DFT results

We ran MACE-MPA-0 (machine-learned potential) on SnCa$_2$Te$_3$ (space group P$\bar{3}$m1, No. 164) (remark: without LO-TO splitting) and found that its highest Γ-point phonon frequency is 201 1/cm.

We ran DFT-PBEsol on NiPdBaSi (space group R3m, No. 160) (fixed BaPdNiGa cell) and found that its product of resistivity and electron mean free path along the c direction is 72.88 10⁻¹⁶ Ω m².